Computed values

r2SCAN meta-GGA predicts that the (110) surface of Sc3Pt2In in P4/mmm (9.3 Å film) has a density of states within about 0.2 eV of the Fermi level of 0.589 states/eV per atom.
DFT (PBEsol) predicts that the (112̄0) hexagonal perovskite rubidium cobalt trichloride surface (13.8 Å thick layer) has a net moment of 0.60 μB/atom.
r2SCAN meta-GGA gives rhombohedral ordered Hf₀.₅Zr₀.₅As₀.₅P₀.₅ in R3m a lattice constant a of 3.701 Å, a lattice constant c of 19.29 Å, a density of 8.175 g/cm³, a mean distance to the nearest neighbour of 2.616 Å and a shortest distance between two atoms of 2.557 Å.
HISS predicts that a Vac(Sb)⁰ center in trigonal Ga1 Ni4 Sb1 Zr2 in P3̄m1 (32-atom supercell) has a density of states within about 0.4 eV of the Fermi level of 0.365 states/eV per atom.
DFT (PBEsol) gives hexagonal Co1 Fe2 Mn1 in P6̄m2 an energy of formation of -0.02 eV/atom.
HSE06+D3(BJ) predicts that an Asᵢ⁰ center in orthorhombic arsenic(II) sulfide (AsS) in P2₁2₁2₁ (32-atom supercell) has a calculated gap between filled and empty levels of 1.041 eV, a net spin moment of the cell of 1 μB and a largest spin moment on one atom of 0.314 μB.
HSEsol gives a (001) thin film of Ta2 W1 (thickness ≈ 10 Å, V substituted for the outermost Ta) a calculated band gap of 0.00 eV.
r2SCAN meta-GGA predicts that Cd substituting for Si in C40 TiSi2 in P6222 (5.56% Cd) has a lattice constant a of 4.749 Å, a lattice constant c of 6.617 Å, a mean distance from the doped site to its 10 nearest neighbours of 2.759 Å and a change in volume per atom of 2.773 %.
HISS gives the (010) surface of GdSi in Pnma (5.8 Å film) a work function of 3.45 eV.
r2SCAN+SOC predicts that the (001) surface of PtGeTe in P213 (15.6 Å film) (remark: doubtful: it includes the strain energy of another functional's geometry) has a surface energy of 0.86 J/m2.
r2SCAN meta-GGA predicts that LaPtSi in Fdd2 has a volume of 22.2 Å³/atom.
HSE06 hybrid DFT gives a neutral Zr-on-Mo antisite (6-fold site) in ZrMoN2 in P31m (36-atom cell) a calculated gap between filled and empty levels of 0.000 eV.
r2SCAN meta-GGA predicts that the (010) monoclinic Al1 Co2 Cu1 Pt4 surface in Cm (6.8 Å thick layer) has a net moment of 0.62 μB/atom.
r2SCAN meta-GGA predicts that In substituting for Pd in NbPd2 in Immm (1 in 18) has a substitution energy of 0.38 eV.
DD-r2SCANH predicts that a P(Si) center (next to 1 Si and 3 Te) in triclinic I1 Si2 Te2 in P1̄ (1 of 12 replaced) has a net spin moment of the cell of 1 μB and a largest spin moment on one atom of 0.338 μB.
r2SCAN meta-GGA gives a Sn(In) center in rhombohedral AISe (AgInSe₂) in R3̄m (1 of 7 replaced) a substitution energy of 0.42 eV.
DFT (PBEsol) predicts that the (101̄0) trigonal La3 S1 Sb2 surface in P3̄m1 (3.8 Å thick layer) has a work function of 2.45 eV.
r2SCAN meta-GGA gives tetragonal Cd1 Cu1 In1 S4 Zn1 in I4̄ a transverse speed of sound in a polycrystal of 2.361 km/s and an elastic Debye temperature of 282.9 K.
HSE12 gives a free-standing 2D crystal of trigonal cobaltous bromide (CoBr₂) in P3̄m1 (4-layer stack) a largest spin moment on one atom of 2.686 μB.
PBEsol+SOC predicts that cubic Al2 C1 Ti6 in Fm3̄m has a calculated band gap of 0.00 eV.
r2SCAN meta-GGA gives a Cu(Ni) center in cubic In1 Li1 Ni1 Zr1 in F4̄3m (1 of 8 replaced) (remark: doubtful) a net spin moment of the cell of 0.333 μB and a largest spin moment on one atom of 0.042 μB.
r2SCAN meta-GGA predicts that the (311) surface of Ra2Si in Fm-3m (9.7 Å film) has a work function of 1.96 eV.
DFT (PBEsol) predicts that the (10-10) surface of TiRuP in P-62m (16.1 Å film) has a work function of 3.93 eV.
r2SCAN meta-GGA predicts that FeAl5 in Pmma has a density of states within about 0.4 eV of the Fermi level of 0.330 states/eV per atom.